Simulation summary

1. Hf0.5Zr0.5O2 + 6.25 at.% Y (cation basis), orthorhombic Pbca, antipolar, with 1.56% of O sites empty to balance the dopant charge, clamped to the polar phase's (111) plane at -2% biaxial strain, in its own lowest orientation, one quasi-random Hf15Zr15Y2O63 cell: r²SCAN (remark: not checked against measurements) shortest edge of the pseudocubic cell 5.007 Å, middle edge of the pseudocubic cell 5.074 Å, longest edge of the pseudocubic cell 5.225 Å
2. clean (0001) surface of ruthenium, reaction HCOOH → CHO2* + H* (by C-H scission), 1.01 nm² cell: rev-vdW-DF2//r²SCAN+rVV10 (remark: not checked against measurements) reaction energy (from the separated reactants to the adsorbed products, with the surface annealed) -1.44 eV
3. diamond cubic Si, vacancy–Li defect pair (Vac_Si–Li_i), net spin 2 μB at charge -1 and 1 μB at charge -2: DD-r²SCAN (remark: the spin is unsure; from an extrapolated curve; such barriers missed their lab check, and real ones can be far lower) classical capture barrier from the configuration-coordinate curves (hole capture at charge -2) 1.63 eV
4. α-cristobalite SiO2(101) bearing 4.9 single silanols per nm², after substitution of 4.9 OH per nm² by Cl, reaction OH(surface) + HCl(g) → Cl(surface) + H2O(g), 1.63 nm² cell: HSE06//r²SCAN+rVV10 (remark: not checked against measurements) mean reaction energy (from zero up to this coverage) 0.19 eV, mean reaction energy (from 3.7 per nm² up to this coverage) 0.21 eV
5. amorphous InGaZnO4 (cooled at 270 K/ps), O atom (bonded to 1 In, 2 Ga and 1 Zn; 3.88 Å from the defect) at an O vacancy (charge 0; the missing O was bonded to 2 In and 1 Ga; nearest metals In at 1.7 Å, In at 1.8 Å, Ga at 2.4 Å, Ga at 3.5 Å and In at 3.7 Å): r²SCAN (remark: not checked against measurements; a learned potential made the glass; includes a lasting rearrangement of the glass; with the core hole its sign may differ) initial-state O 1s binding-energy shift (relative to its element's mean in the defect-free film) 0.17 eV, initial-state O 1s binding-energy shift (relative to the same atom without the defect) -0.01 eV
6. ordered InAs0.25P0.75 (No. 215), Na in an interstitial position (Na_i), an ordered alloy, with the pure elements as reservoirs: r²SCAN+rVV10 with HSE06 band edges (remark: a lower state may be missing; not checked against measurements) formation energy with Fermi level in mid gap -0.21 eV, most stable charge with Fermi level in mid gap 1 e
7. peracetic acid-mediated oxidation of the Si–H bond of Si(SiH3)(SnH3)(OH)-H (a molecular model of SiGeSn) in water, 3 further explicit waters, etchant at 1 mol/L, multistep oxidation: ωB97M-V/SMD//B3LYP-D4 (remark: this method missed its lab check) electronic energy of the reactant complex relative to the separated reactants -44.8 kJ/mol, electronic energy of the first transition state relative to the separated reactants (Si-O forms and 2 H transfers) 9.4 kJ/mol, electronic energy of the intermediate relative to the separated reactants (adduct) 1.0 kJ/mol, electronic energy of the second transition state relative to the separated reactants (H-O forms, Si-H breaks, O-O breaks and H transfer) 57.2 kJ/mol, electronic energy of the product complex relative to the separated reactants -485.7 kJ/mol
8. electron-induced dipolar dissociation (DD) of an isolated Ge(SH) molecule into Ge⁺ and [SH]⁻: CCSD(T)//ωB97X-D3(BJ) (remark: not checked against measurements) thermochemical threshold energy at 0 K 8.81 eV
9. β-Si3N4(0001) with surface densities of 6.0 nm⁻² for NH2 and 6.0 nm⁻² for NH, band of the C-H stretch of CH3 bonded to N (the highest in wavenumber of 4 such; one mode per cell) at the reacting site after the step N-H* + Hf(NEtMe)4 → N-Hf(NEtMe)3* + HNEtMe, 1.5 nm² cell: rev-vdW-DF2 (remark: the product may have lower forms) mean length of the stretching bonds 1.098 Å
10. Si2N2O (No. 36), vacancy–H defect pair (Vac_N–H_i), charge +1, spin 1/2, about C1 symmetry, nucleus: Si with 1 O at 1.60 Å and 2 N at 1.69 to 1.71 Å, with the most spin: HSE06 (remark: this charge is never the stable one; the isotropic part lacks core polarization) principal ²⁹Si hyperfine value (smallest in size) -298 MHz, principal ²⁹Si hyperfine value (middle in size) -300 MHz, principal ²⁹Si hyperfine value (largest in size) -388 MHz
11. clean Si0.5Ge0.5(001)-(2×1) surface, reaction SiH3CH3(g) → SiH2CH3* + H* (dissociative adsorption) at the two atoms of one dimer (bare Si and bare Si), 2.46 nm² cell: transition-state theory on rev-vdW-DF2//r²SCAN+rVV10 (remark: r2SCAN+rVV10 missed its lab check on barriers; one random arrangement of the alloy) log10 of the rate of crossing the barrier in s⁻¹ (from the gas at 1 Torr, per free site, 400 °C) 2.2, log10 of the rate of crossing the barrier in s⁻¹ (from the gas at 1 Torr, per free site, 600 °C) 2.2, log10 of the rate of crossing the barrier in s⁻¹ (from the gas at 1 Torr, per free site, 800 °C) 2.2, log10 of the rate of crossing the barrier in s⁻¹ (from the gas at 1 Torr, per free site, 1000 °C) 2.3, log10 of the rate constant of crossing the barrier in s⁻¹ (from the adsorbed state, 400 °C) 9.9, log10 of the rate constant of crossing the barrier in s⁻¹ (from the adsorbed state, 600 °C) 10.4
12. splitting of the Si–N linkage of Si(OSiH3)3-NHSiH3 (a molecular model of silicon oxynitride) by a molecule of HF in aqueous media, 3 further explicit waters, etchant at 1 mol/L, associative path: ωB97M-V/SMD//B3LYP-D4 (remark: this method missed its lab check) electronic energy of the product complex relative to the separated reactants -88.7 kJ/mol
13. TiN (No. 225), one H atom captured by the N monovacancy, H next to 6 Ti: r²SCAN (remark: not checked against measurements) binding energy of interstitial H to the vacancy (positive if they attract, without zero-point energy) 2.83 eV, binding energy of interstitial H to the vacancy (positive if they attract, with zero-point energy) 2.92 eV
14. gas-phase DEA reaction RuO2Cl2 + e⁻ → RuOCl2⁻ + O: B2GP-PLYP-D3(BJ)//ωB97X-D3(BJ) (remark: not checked against measurements) thermochemical threshold energy at 0 K 1.38 eV
15. clean, unfunctionalized surface of amorphous HfO2, reaction aniline → NHPh* + H* (by N-H scission), 1.19 nm² cell, gas at 10 Pa: transition-state theory on rev-vdW-DF2//r²SCAN+rVV10 (remark: this method missed its lab check on sticking probabilities; one patch of a glass that a learned potential made; the product can fall back, so it assumes a further step that takes 1 s) log10 of the net rate per site in s⁻¹, ignoring competing reactions (150 °C) -0.5, log10 of the net rate per site in s⁻¹, ignoring competing reactions (250 °C) -0.3, log10 of the net rate per site in s⁻¹, ignoring competing reactions (350 °C) -0.4, log10 of the net rate per site in s⁻¹, ignoring competing reactions (450 °C) -1.8
16. heterostructure of two (110)-oriented body-centered cubic tungsten leads separated by 4 atomic planes of (001)-oriented TiN in the rock-salt structure, listed from the bottom up, matched at 15:12:15 surface cells, strained by up to 2.2%, each crystal's close-packed rows turned from the last one's by 8° then 8°: PBEsol (remark: the same calculation in r2SCAN missed its lab check; an idealized interface) work of adhesion (between the TiN and the upper W) 2.67 J/m²
17. single Re adatom on a defect-free, free-standing h-BN monolayer: RPBE on r²SCAN+rVV10 geometries (remark: not checked against measurements; assumes that the spin changes freely) barrier to pass through the sheet from where it lands 4.58 eV
18. polar orthorhombic (Pca21) HfO2 with Lu on 12.5% of the cation sites and compensating vacancies on 3.12% of the O sites, stress-free, one quasi-random Hf28Lu4O62 cell, uniform polarization reversal with oxygen crossing the cation planes, through Pbcm: PBEsol (remark: not checked against measurements) switching barrier 198.5 meV per formula unit, energy of the reversed state relative to the start, with the dopants left in place 13.8 meV per formula unit, spontaneous polarization (half the charge switched along c) 69.8 μC/cm²
19. clean (110) surface of molybdenum, dicarbonyl(cyclopentadienyl)(ethyl)ruthenium adsorbed, 1.12 nm² cell: RPBE//r²SCAN+rVV10 (remark: not checked against measurements) molecular adsorption energy (negative if bound) -1.33 eV
20. amorphous mixed oxide of indium, gallium and zinc in the atomic proportions 1:3:2, O atom (bonded to 3 Ga and 1 Zn; 2.89 Å from the defect) at an O vacancy holding two H (charge +2; as one H on metal and a hydroxyl; the missing O was bonded to 1 Ga and 3 Zn; nearest metals Ga at 1.7 Å, Zn at 2.1 Å, Zn at 2.2 Å, Zn at 2.7 Å and Ga at 3.0 Å): r²SCAN (remark: such values missed their lab check; a learned potential made the glass; includes a lasting rearrangement of the glass; the sign means little, as η is near 1) quadrupole coupling C_Q of ¹⁷O -2.82 MHz, field-gradient asymmetry η 0.95
21. vapor-phase oxidative addition (OA) step Rh(CH2CHCH2)(CO)2 + HI → RhH(CH2CHCH2)I(CO)2: transition-state theory with Eckart tunneling on ωB97M-V//ωB97X-D3(BJ) (remark: this method missed its lab check on rates; part of the path wasn't followed, so the barrier may be higher; overstated, as the saddle lies below the reactants; may be far slower at low pressure) log10 of the reaction probability per collision (100 °C, high-pressure limit) -4.8, log10 of the reaction probability per collision (200 °C, high-pressure limit) -4.7, log10 of the reaction probability per collision (300 °C, high-pressure limit) -4.6, log10 of the reaction probability per collision (400 °C, high-pressure limit) -4.6
22. the gas-phase dissociative ionization e⁻ + GaEtCl → GaEt + Cl⁺ + 2 e⁻: CCSD(T)//ωB97X-D3(BJ) (remark: not checked against measurements) thermochemical threshold energy at 0 K 15.85 eV
23. gas-phase dissociative ionization e⁻ + AlMe2(O2CH) → AlMe(O2CH)⁺ + CH3 + 2 e⁻: B2GP-PLYP-D3(BJ)//ωB97X-D3(BJ) (remark: not checked against measurements) thermochemical threshold energy at 0 K 9.91 eV
24. gas-phase dissociative ionization e⁻ + TaEtCl3 → TaCl3 + C2H5⁺ + 2 e⁻: r²SCAN-D4//ωB97X-D3(BJ) (remark: not checked against measurements; a ground state's spin is unsure) thermochemical threshold energy at 0 K 10.86 eV